DFT results

We ran r²SCAN ΔSCF on r²SCAN+rVV10 geometries on a surface Mo atom (bonded to 10 Mo, and to 2 O of the adsorbate; 0.2 Å above the adsorbate-free surface's top heavy atom) beside intact adsorbed Ru(acac)3 on Mo(110) (clean surface) (coverage 0.65 per nm²) (remark: its lab check passed, but had no case like this; partly dissociated, with a bond stretched by over 18%; at best metastable, as a reacted form is lower) and found that its binding energy of the Mo 3d5/2 photoemission line (zero at the Fermi level, calibrated using one measured line) is 228.02 eV, its ΔBE(Mo 3d5/2) vs. the substrate peak is 0.12 eV, its initial-state Mo 3d5/2 chemical shift referenced to the substrate signal is 0.34 eV and its ΔBE_final(Mo 3d5/2) vs. substrate peak is -0.22 eV.